Calculated properties

Task: estimate the HSE06 result for rhombohedral Ag2 Cl6 Rb1 Y1 [R-3] (remark: doubtful).
Answer: directionally averaged hole effective mass (harmonic mean) 2.981 m₀

Q: What does WC give for tetragonal F4 K1 Sc1 [P4/mmm] (remark: doubtful)?
A: The directionally averaged hole effective mass (harmonic mean) is 2.200 m₀.

Task: estimate the AM05 result for Li2MgCdBiSb [Pmm2] (remark: doubtful: the gap is so narrow that the bands may be inverted).
Answer: directionally averaged hole effective mass (harmonic mean) 0.065 m₀

Task: estimate the r²SCAN result for orthorhombic Cs2 Hf1 Na2 Te4 [C222].
Answer: directionally averaged hole effective mass (harmonic mean) 0.989 m₀

Q: What does PBEsol+SOC give for NaICl6 [R-3] (remark: doubtful)?
A: The directionally averaged hole effective mass (harmonic mean) is 4.343 m₀.

Q: What does r²SCAN give for Pb4MgSe2Te3 [R3m]?
A: The directionally averaged hole effective mass (harmonic mean) is 0.169 m₀.

Task: estimate the r²SCAN result for cubic Cl1 Cs3 O4 S1 [P-43m] (remark: doubtful).
Answer: directionally averaged hole effective mass (harmonic mean) 5.737 m₀

Q: What does r²SCAN give for cubic Li3 P1 Te4 [P-43m]?
A: The directionally averaged hole effective mass (harmonic mean) is 1.413 m₀.

Task: estimate the r2SCAN+D3(BJ)-ATM result for CaSnAs2 [I-42d].
Answer: directionally averaged hole effective mass (harmonic mean) 0.346 m₀

Task: estimate the r²SCAN result for Mg2CdHg4Te7 [R3m] (remark: doubtful: the gap is so narrow that the bands may be inverted).
Answer: directionally averaged hole effective mass (harmonic mean) 0.078 m₀

Q: What does PBEsol give for MgZn2S2Se [P3m1]?
A: The directionally averaged hole effective mass (harmonic mean) is 0.340 m₀, the shear modulus (VRH average) is 24.37 GPa, the Young's modulus (Voigt–Reuss–Hill average) is 65.11 GPa, the elastic tensor component C11 is 107.5 GPa and the elastic tensor component C12 is 48.38 GPa.

Task: estimate the LDA (VWN) result for Ge2Y2S5 [P-3m1].
Answer: directionally averaged hole effective mass (harmonic mean) 0.960 m₀

Task: estimate the HSE06 result for tetragonal As2 Ca1 Cs2 Mg1 [P-4m2] (remark: doubtful).
Answer: directionally averaged hole effective mass (harmonic mean) 1.766 m₀

Q: What does optB88-vdW give for monoclinic Mg1 O3 Si1 [C2/m]?
A: The directionally averaged hole effective mass (harmonic mean) is 2.788 m₀.

Q: What does r²SCAN give for monoclinic Cu2 S3 Sc2 Te1 [C2]?
A: The directionally averaged hole effective mass (harmonic mean) is 0.383 m₀ and the ω_max(Γ) of the simulation cell is 371.9 cm-1.

Task: estimate the mBEEF result for tetragonal Ag1 Ga1 S4 Sn1 [I-4].
Answer: directionally averaged hole effective mass (harmonic mean) 1.999 m₀

Task: estimate the PBEsol result for orthorhombic As1 Cs2 P1 Si1 [Ima2].
Answer: directionally averaged hole effective mass (harmonic mean) 0.688 m₀, shear modulus (VRH average) 8.25 GPa, Young's modulus (Voigt–Reuss–Hill average) 21.53 GPa, ω_max(Γ) of the simulation cell 458.5 cm-1, E_mix (ref. Cs2SiP2 and Cs2SiAs2, both Ibam) 2.384 meV/atom and Poisson's ratio (Voigt–Reuss–Hill average) 0.304

Task: estimate the r²SCAN result for tetragonal Ca1 Te5 Zn4 [I-4m2].
Answer: directionally averaged hole effective mass (harmonic mean) 0.629 m₀

Task: estimate the SCAN+rVV10 result for SnPbSe4O12 [P-1] (remark: doubtful).
Answer: directionally averaged hole effective mass (harmonic mean) 2.511 m₀

Task: estimate the PBEsol result for tetragonal Ge1 Li2 S4 Zn1 [I-42m] (remark: doubtful).
Answer: directionally averaged hole effective mass (harmonic mean) 1.310 m₀

Q: What does GAM give for CaZn2SeO6 [R3] (remark: doubtful)?
A: The directionally averaged hole effective mass (harmonic mean) is 4.713 m₀.

Task: estimate the r²SCAN result for Ti2Pt2GeSi [R3m].
Answer: directionally averaged hole effective mass (harmonic mean) 0.656 m₀

Task: estimate the HISS result for orthorhombic Al1 In4 N4 P1 [Imm2].
Answer: directionally averaged hole effective mass (harmonic mean) 0.305 m₀

Q: What does SG4 give for SnHf2SiO8 [Cmmm]?
A: The directionally averaged hole effective mass (harmonic mean) is 1.827 m₀.

Q: What does r2SCAN+D3(BJ) give for monoclinic C2 F4 Lu3 Y1 [Cm] (remark: doubtful)?
A: The directionally averaged hole effective mass (harmonic mean) is 0.930 m₀.

Task: estimate the r²SCAN result for trigonal Cs2 I3 K1 [P-3m1].
Answer: directionally averaged hole effective mass (harmonic mean) 1.504 m₀

Q: What does PBEsol give for rhombohedral Al3 As2 Ga2 P3 [R3m]?
A: The directionally averaged hole effective mass (harmonic mean) is 0.236 m₀.

Task: estimate the HSEsol+SOC result for tetragonal ordered Ba0.8Ca0.2O [I4/m].
Answer: directionally averaged hole effective mass (harmonic mean) 0.873 m₀

Task: estimate the r²SCAN result for rhombohedral B2 N1 P1 [R3m].
Answer: directionally averaged hole effective mass (harmonic mean) 0.289 m₀, shear modulus (VRH average) 194.7 GPa, Young's modulus (Voigt–Reuss–Hill average) 453.3 GPa, elastic tensor component C11 451.2 GPa and elastic tensor component C12 106.6 GPa

Task: estimate the EV93 result for Ga5Al3Sb8 [P3m1].
Answer: directionally averaged hole effective mass (harmonic mean) 0.123 m₀

Q: What does HSE06 give for monoclinic Bi2 In1 O8 Tl1 [C2/m] (remark: doubtful)?
A: The directionally averaged hole effective mass (harmonic mean) is 2.556 m₀.

Q: What does r²SCAN give for GaAl4As4Sb [I-4m2]?
A: The directionally averaged hole effective mass (harmonic mean) is 0.236 m₀.